the gas-phase reaction [Sn(OEt)2]2 → 2 Sn(OEt)2 by a collision-limit estimate on CCSD(T)//PBE0-D3(BJ) (remark: not checked against measurements) -> log10 of an upper bound on the high-pressure rate constant in s⁻¹ at 200 °C 0.6, log10 of an upper bound on the high-pressure rate constant in s⁻¹ at 300 °C 4.0, log10 of an upper bound on the high-pressure rate constant in s⁻¹ at 400 °C 6.3
the gas-phase reaction SiCl3(OiPr) → SiCl2(OiPr) + Cl by a collision-limit estimate on PBE0-D3(BJ) (remark: not checked against measurements) -> log10 of an upper bound on the high-pressure rate constant in s⁻¹ at 200 °C -32.9, log10 of an upper bound on the high-pressure rate constant in s⁻¹ at 300 °C -24.1, log10 of an upper bound on the high-pressure rate constant in s⁻¹ at 400 °C -17.9
the gas-phase reaction SbMe2F → SbMe2 + F by a collision-limit estimate on ωB97M-V//PBE0-D3(BJ) (remark: not checked against measurements) -> log10 of an upper bound on the high-pressure rate constant in s⁻¹ at 200 °C -33.6, log10 of an upper bound on the high-pressure rate constant in s⁻¹ at 300 °C -24.9, log10 of an upper bound on the high-pressure rate constant in s⁻¹ at 400 °C -18.7
the gas-phase reaction Te(NiPr2)2 → Te(NiPr2) + NiPr2 by a collision-limit estimate on r2SCAN-D4//PBE0-D3(BJ) (remark: not checked against measurements) -> log10 of an upper bound on the high-pressure rate constant in s⁻¹ at 200 °C 6.0, log10 of an upper bound on the high-pressure rate constant in s⁻¹ at 300 °C 8.6, log10 of an upper bound on the high-pressure rate constant in s⁻¹ at 400 °C 10.4
gas-phase reaction TaCl2 → TaCl + Cl by a collision-limit estimate on CCSD(T)//PBE0-D3(BJ) (remark: not checked against measurements; a ground state's spin is unsure; spin-orbit coupling is treated only roughly; a large T1 diagnostic; the program warned about an electronic state) -> log10 of an upper bound on the high-pressure rate constant in s⁻¹ at 200 °C -42.9, log10 of an upper bound on the high-pressure rate constant in s⁻¹ at 300 °C -32.6, log10 of an upper bound on the high-pressure rate constant in s⁻¹ at 400 °C -25.3
gas-phase reaction Rh(allyl)3 → Rh(allyl)2 + allyl by a collision-limit estimate on PBE0-D3(BJ) (remark: not checked against measurements) -> log10 of an upper bound on the high-pressure rate constant in s⁻¹ at 200 °C -1.7, log10 of an upper bound on the high-pressure rate constant in s⁻¹ at 300 °C 2.0, log10 of an upper bound on the high-pressure rate constant in s⁻¹ at 400 °C 4.6
gas-phase reaction CoCp(vtms)(CO) → CoCp(CO) + SiMe3(vinyl), vtms: vinyltrimethylsilane by a collision-limit estimate on ωB97M-V//PBE0-D3(BJ) (remark: not checked against measurements; unsure, as CCSD(T) disagrees; at the collision or kT/h limit) -> log10 of an upper bound on the high-pressure rate constant in s⁻¹ at 400 °C 13.1
gas-phase reaction HfH2 → HfH + H by a collision-limit estimate on CCSD(T)//PBE0-D3(BJ) (remark: not checked against measurements; spin-orbit coupling is treated only roughly) -> log10 of an upper bound on the high-pressure rate constant in s⁻¹ at 200 °C -16.9, log10 of an upper bound on the high-pressure rate constant in s⁻¹ at 300 °C -11.2, log10 of an upper bound on the high-pressure rate constant in s⁻¹ at 400 °C -7.2
the gas-phase reaction MoCl4 → MoCl3 + Cl by a collision-limit estimate on r2SCAN-D4//PBE0-D3(BJ) (remark: not checked against measurements) -> log10 of an upper bound on the high-pressure rate constant in s⁻¹ at 200 °C -22.2, log10 of an upper bound on the high-pressure rate constant in s⁻¹ at 300 °C -15.3, log10 of an upper bound on the high-pressure rate constant in s⁻¹ at 400 °C -10.5
gas-phase reaction Ga(NHMe)3 → Ga(NHMe)2 + NHMe by a collision-limit estimate on PBE0-D3(BJ) (remark: not checked against measurements) -> log10 of an upper bound on the high-pressure rate constant in s⁻¹ at 200 °C -16.6, log10 of an upper bound on the high-pressure rate constant in s⁻¹ at 300 °C -10.3, log10 of an upper bound on the high-pressure rate constant in s⁻¹ at 400 °C -5.9
gas-phase reaction YCp3(PH3) → YCp3 + PH3 by a collision-limit estimate on ωB97M-V//PBE0-D3(BJ) (remark: not checked against measurements) -> log10 of an upper bound on the high-pressure rate constant in s⁻¹ at 200 °C 12.4
the gas-phase reaction Ti(iPr)(NMe2)3 → Ti(NMe2)3 + iPr by a collision-limit estimate on r2SCAN-D4//PBE0-D3(BJ) (remark: not checked against measurements) -> log10 of an upper bound on the high-pressure rate constant in s⁻¹ at 200 °C -4.6, log10 of an upper bound on the high-pressure rate constant in s⁻¹ at 300 °C -0.4, log10 of an upper bound on the high-pressure rate constant in s⁻¹ at 400 °C 2.6
gas-phase reaction HfCl3(NMe2) → HfCl2(NMe2) + Cl by a collision-limit estimate on ωB97M(2)//PBE0-D3(BJ) (remark: not checked against measurements) -> log10 of an upper bound on the high-pressure rate constant in s⁻¹ at 200 °C -39.7, log10 of an upper bound on the high-pressure rate constant in s⁻¹ at 300 °C -29.9, log10 of an upper bound on the high-pressure rate constant in s⁻¹ at 400 °C -23.0
gas-phase reaction NbCl4(NCO) → NbCl4 + NCO by a collision-limit estimate on ωB97M(2)//PBE0-D3(BJ) (remark: not checked against measurements) -> log10 of an upper bound on the high-pressure rate constant in s⁻¹ at 200 °C -15.3, log10 of an upper bound on the high-pressure rate constant in s⁻¹ at 300 °C -9.3, log10 of an upper bound on the high-pressure rate constant in s⁻¹ at 400 °C -5.1
gas-phase reaction SnMeCl3 → SnCl3 + Me by a collision-limit estimate on r2SCAN-D4//PBE0-D3(BJ) (remark: not checked against measurements) -> log10 of an upper bound on the high-pressure rate constant in s⁻¹ at 200 °C -10.0, log10 of an upper bound on the high-pressure rate constant in s⁻¹ at 300 °C -5.1, log10 of an upper bound on the high-pressure rate constant in s⁻¹ at 400 °C -1.6
gas-phase reaction TaF5(C2H4) → TaF5 + C2H4 by a collision-limit estimate on ωB97M-V//PBE0-D3(BJ) (remark: not checked against measurements) -> log10 of an upper bound on the high-pressure rate constant in s⁻¹ at 200 °C 12.5